DFT results

Compound	Symmetry	Case	Functional	Result
Al₅P₃As₂	R3m	(11-20) slab, 5.9 Å film	HSE	calculated direct band gap 1.037 eV
Pd₄Ni₂Ge₃	Amm2	-	PET-OMat-S (machine-learned potential)	bulk elastic modulus 157 GPa